Simulation summary

When the separation of gas-phase Al(OAc) into neutral Al and OAc fragments is calculated with r2SCAN-D4//ωB97X-D3(BJ) (remark: not checked against measurements), the bond dissociation energy at 0 K is 4.98 eV.

When gas-phase WClBr₃ fragmenting into WClBr₂ and atomic bromine is calculated with PBE0-D3(BJ)//ωB97X-D3(BJ) (remark: not checked against measurements), the bond dissociation energy at 0 K is 3.29 eV.

We ran PBE0-D3(BJ)//ωB97X-D3(BJ) on gas-phase InOBr fragmenting into InBr and atomic oxygen (remark: not checked against measurements) and found that its bond dissociation energy at 0 K is 2.11 eV.

When gas-phase BCl₃(OH₂) fragmenting into BCl₂(OH₂) and atomic chlorine is calculated with ωB97M-V//ωB97X-D3(BJ) (remark: not checked against measurements), the bond dissociation energy at 0 K is 5.08 eV.

We ran r2SCAN-D4//ωB97X-D3(BJ) on gas-phase SiH₃Br fragmenting into SiH₂Br and atomic hydrogen (remark: not checked against measurements) and found that its bond dissociation energy at 0 K is 3.65 eV.

When homolytic cleavage of the Pt–S bond in gaseous PtS is calculated with CCSD(T)//ωB97X-D3(BJ) (remark: not checked against measurements; includes a large, rough spin-orbit shift; a ground state's spin is unsure), the bond dissociation energy at 0 K is 4.00 eV.

When gas-phase TaF₃ fragmenting into TaF₂ and atomic fluorine is calculated with ωB97M-V//ωB97X-D3(BJ) (remark: not checked against measurements; a ground state's spin is unsure), the bond dissociation energy at 0 K is 6.70 eV.

We ran CCSD(T)//ωB97X-D3(BJ) on gas-phase ZrOI₂ fragmenting into ZrOI and atomic iodine (remark: not checked against measurements) and found that its bond dissociation energy at 0 K is 3.64 eV.

We ran PBE0-D3(BJ)//ωB97X-D3(BJ) on gas-phase ZrOI₂ fragmenting into ZrI₂ and atomic oxygen (remark: not checked against measurements) and found that its bond dissociation energy at 0 K is 7.41 eV.

We ran ωB97M-V//ωB97X-D3(BJ) on gas-phase CClBrI₂ fragmenting into CClI₂ and atomic bromine (remark: not checked against measurements) and found that its bond dissociation energy at 0 K is 2.16 eV.

We ran PBE0-D3(BJ)//ωB97X-D3(BJ) on gas-phase ZrF₂(OH) fragmenting into ZrF(OH) and atomic fluorine (remark: not checked against measurements; a ground state's spin is unsure) and found that its bond dissociation energy at 0 K is 6.79 eV.

We ran CCSD(T)//ωB97X-D3(BJ) on the reaction TiO(OH)₂(g) → TiO(OH)(g) + OH(g) (remark: not checked against measurements; some of this molecule's thresholds have a large triples correction) and found that its bond dissociation energy at 0 K is 5.53 eV.